Simulation summary

[r2SCAN+rVV10] HfNi2Al5 [I4/mmm], (114) surface, no spin: surface energy σ = 1.95 J/m2
[r2SCAN meta-GGA] As2TeSe2(401) surface [C2/m, no. 12]: surface energy σ = 0.08 J/m2
[r2SCAN+rVV10] LaPd3H6(10-11) surface [R3, no. 146]: surface energy σ = 0.91 J/m2
[r2SCAN meta-GGA] La2Pd4Cu3 [Cmce], (011) surface: surface energy σ = 1.25 J/m2
[r2SCAN meta-GGA] Hf3ZrO(1-10) surface [P-1, no. 2]: surface energy σ = 2.15 J/m2
[r2SCAN meta-GGA] CsCuO(101) surface [I4/mmm, no. 139]: surface energy σ = 0.29 J/m2
[r2SCAN meta-GGA] InGe3C3N(102) surface [Pm, no. 6] (remark: may be polar): surface energy σ = 2.18 J/m2
[r2SCAN meta-GGA] Mo3Se4(21-31) surface [R-3, no. 148]: surface energy σ = 0.41 J/m2
[r2SCAN meta-GGA] FeB-type HfSi(001) surface [Pnma, no. 62]: surface energy σ = 1.99 J/m2
[r2SCAN meta-GGA] YRh2 [Fd-3m], (331) surface: surface energy σ = 1.89 J/m2
[r2SCAN meta-GGA] L21 Co2FeAl(210) surface: surface energy σ = 2.77 J/m2
[r2SCAN meta-GGA] Zr6CuO(201) surface [P-1, no. 2] (remark: perhaps lowered by a distortion): surface energy σ = 1.65 J/m2
[r2SCAN meta-GGA] CaO [Pm-3m], (211) surface (remark: perhaps lowered by a distortion): surface energy σ = 0.57 J/m2; vs observed: CaO (Fm-3m): mean surface energy = 1.31 J/m² (298 K, surface enthalpy)
[r2SCAN meta-GGA] Rh2Pt5 [C2/m], (112) surface: surface energy σ = 1.80 J/m2
[r2SCAN meta-GGA] Nd2Rh2Pd4B(201) surface [P4/mmm, no. 123]: surface energy σ = 1.79 J/m2
[r2SCAN meta-GGA] GaHf3N2 [P63/mmc], (10-12) surface: surface energy σ = 1.95 J/m2
[r2SCAN meta-GGA] BaLaMgRuO6 [I-4], (103) surface: surface energy σ = 1.35 J/m2
[r2SCAN meta-GGA] orthorhombic NdGaO3(100) surface: surface energy σ = 1.40 J/m2
[r2SCAN+rVV10] Cu2TeSe2(112) surface [C2/m, no. 12] (remark: perhaps lowered by a distortion): surface energy σ = 0.12 J/m2
[r2SCAN+rVV10] MgSnAsP [I212121], (101) surface: surface energy σ = 0.90 J/m2
[r2SCAN+rVV10] SrAl2S4(011) surface [Cccm, no. 66]: surface energy σ = 0.38 J/m2
[r2SCAN meta-GGA] SrVSe3 [P21], (10-1) surface (remark: perhaps lowered by a distortion): surface energy σ = 0.31 J/m2
[r2SCAN meta-GGA] YCu4Zn8 [I4/mmm], (111) surface: surface energy σ = 1.36 J/m2
[r2SCAN meta-GGA] MgZr5Ru6(112) surface [Immm, no. 71]: surface energy σ = 2.45 J/m2